Simulation summary

When a neutral Si vacancy in TiWSi (Pnma) (24-atom cell, from the pure elements) is calculated with HSE06 (remark: doubtful: it includes the strain energy of another functional's geometry), the E_f is 4.04 eV.
When a neutral Ta vacancy in TiTaFeCo (F-43m) (32-atom cell, from the pure elements) is calculated with optB88-vdW (remark: doubtful: it includes the strain energy of another functional's geometry), the E_f is 2.03 eV.